DFT results

We ran DFT (r2SCAN) on substitutional Hf on the Y site (Hf_Y) in rock salt YN (substituted fraction x = 1/16) (remark: doubtful) and found that its substitution energy is -0.30 eV.
We ran PET-MAD-S 1.6 (machine-learned potential) on P substituting for Si (site 4 of 4) in GeSi7 in P-4m2 (under -3% of biaxial strain in the (001) plane, 1 in 28) and found that its substitution energy is -0.07 eV.